Calculated properties

| Formula | Space group | System | Theory | Result |
|---|---|---|---|---|
| mercury dichloride (HgCl<sub>2</sub>) | R-3m, No. 166 | - | rev-vdW-DF2 | K<sub>0</sub> 22 GPa |
| EuAu | Cmcm, No. 63 | +1.6% biaxial strain parallel to (001), zero out-of-plane strain | r²SCAN | density of states N(E) averaged over approximately E<sub>F</sub> ± 0.2 eV 1.180 states/eV per atom; average Fermi velocity 2.624 10⁵ m/s; spin polarization around the Fermi energy 57.51 %; maximum local spin moment 6.565 Bohr magnetons; energy relative to the unstrained structure 3.579 meV/atom; ⟨σ<sub>∥</sub>⟩ (tension positive) 1.630 GPa |
| SnSi2 | Pm | - | PBEsol | shortest Sn nearest-neighbor distance 2.534 angstrom |
| Au<sub>3</sub>Cu<sub>2</sub> | P-3m1, No. 164 | ε_[11-20] = +1.2%, uniaxial | HSE06 | theoretical bandgap 0.00 eV |